Formula  Space group  Case  Theory  Remark  Result  expt.
ordered Hf1.5Zr0.5C  R-3m, no. 166  (0001) face  r2SCAN meta-GGA  -  electron work function 4.6 eV  -
Zr5Sn3N  P63/mcm, no. 193  -  r2SCAN meta-GGA  -  formation energy from the elements -1.0 eV atom⁻¹  -
α-Ga2O3  -  -  HSE06 hybrid DFT  -  calculated minimum direct energy gap 4.95 eV  smallest direct gap 5.32 eV (corundum)
Sb(BF4)F4  Cmcm  -  r2SCAN meta-GGA  -  formation energy from the elements -2.6 eV atom⁻¹  -
In7OsV8O32  C2/m, no. 12  -  r2SCAN meta-GGA  -  shear modulus 46 GPa; elastic modulus (E) 117 GPa  -
HfNbB3  Cmcm  (010) surface  r2SCAN meta-GGA  on (010), next to Nb  DFT-r2SCAN energy of side-by-side H2O dissociation products -3.37 eV  -
LiMgAlSe3  Cm, no. 8  -  r2SCAN meta-GGA  -  magnetic moment 0.0 μB/atom  -
Cd7Al8SnSb8Te8  P1, no. 1  (011) face  r2SCAN meta-GGA  may be polar  E_surf 0.5 J/m^2  -
TiV2  I4/mmm, no. 139  -  r2SCAN meta-GGA  -  shear modulus 53 GPa; elastic modulus (E) 138 GPa  -
BiMnO(AsO4)  P-1, no. 2  (010) face  r2SCAN+U  -  E_surf 0.6 J/m^2  -
MgTa2N3  Immm, no. 71  -  r2SCAN meta-GGA  -  volumetric mass density 11.55 g/cm³; energy relative to competing phases 167 meV per atom; atomization energy per atom 6.57 eV atom⁻¹; DOS(EF) 0.28 per eV per atom  -
Zr13Zn2  P-1, no. 2  (011) face  r2SCAN meta-GGA  -  E_surf 1.8 J/m^2  -
CuNbO3  C2/m  -  r2SCAN meta-GGA  -  elongation of the equilibrium crystal habit 1.21; Wulff shape flatness 1.05; area fraction of the dominant facet family in the Wulff shape 43 %; formation energy of a 5 nm nanoparticle -2.080 eV atom⁻¹; sphericity (Wulff construction) 0.882  -
ordered V3Ge0.5Si0.5  Pm-3, no. 200  nonmagnetic calculation  r2SCAN meta-GGA  -  shear modulus 56.1 GPa; elastic modulus (E) 154 GPa  -
Sr2PBr  R-3m, no. 166  -  r2SCAN+rVV10  -  calculated bandgap 1.8 eV  -
TiVO4  C2/m, no. 12  -  r2SCAN meta-GGA  the magnetic order is undecided  maximum atomic magnetic moment μ_max 0.77 Bohr magnetons; magnetization 0.19 T; energy advantage of parallel spin alignment over the best alternative arrangement 1 meV per magnetic atom  -
Sc3Cu4Ga4  Immm, no. 71  (121) face  r2SCAN meta-GGA  -  E_surf 1.4 J/m^2  -
Tb2PbTe  R-3m, no. 166  -  r2SCAN meta-GGA  -  compression modulus 56 GPa  -
hexagonal ErGaO3  -  -  r2SCAN meta-GGA  -  shear modulus 85 GPa; elastic modulus (E) 221 GPa  -
YZr4N5  I4/m, no. 87  -  r2SCAN meta-GGA  -  shear modulus 158 GPa; elastic modulus (E) 390 GPa  -
Ca3TaN3  Cmcm, no. 63  -  r2SCAN meta-GGA  -  magnetic moment 0.0 μB/atom  -
AsPO5  P212121  -  derived from HSE06, and from the study of self-trapping (r2SCAN, with the carrier's self-interaction removed), with any spin-orbit correction  -  calculated conduction band minimum relative to the small hole polaron level, with any spin-orbit correction to Eg 2.42 eV  -
PaCu2Ga2  I4/mmm, no. 139  -  r2SCAN-L  -  volumetric mass density 9.77 g/cm³  -
otavite (CdCO3)  R-3c, no. 167  -  r2SCAN+rVV10  -  formation energy from the elements -1.5 eV atom⁻¹  formation enthalpy -750.6 kJ/mol, or -1.556 eV/atom (otavite, 298 K)
Li7FeTa8O24  P1, no. 1  -  r2SCAN meta-GGA  -  maximum atomic magnetic moment μ_max 3.05 Bohr magnetons; magnetization 0.00 T; energy advantage of parallel spin alignment over the best alternative arrangement -4 meV per magnetic atom  -
Ba7Sr8CrO16  C2/m, no. 12  (10-1) face  r2SCAN meta-GGA  -  E_surf 0.5 J/m^2  -
TlHf4S8  R-3m, no. 166  -  r2SCAN+rVV10  -  magnetic moment 0.0 μB/atom  -
La2Ag3  Cmcm, no. 63  (010) face  r2SCAN meta-GGA  -  energy of hydrogen adsorption with the regularized-restored SCAN (r²SCAN) functional -0.61 eV  -
wurtzite GaN  -  -  DD-RSH-CAM with spin-orbit coupling  -  calculated bandgap 3.6 eV  band gap 3.39 eV (bulk)
ScTaO4  I41md  -  HSE06 hybrid DFT  -  calculated minimum direct energy gap 5.12 eV  -
ZnBeTe2  P-4m2  -  r2SCAN+rVV10  -  compression modulus 57 GPa  -
In3SeS3  I-43m, no. 217  -  r2SCAN meta-GGA  -  formation energy from the elements -0.7 eV atom⁻¹  -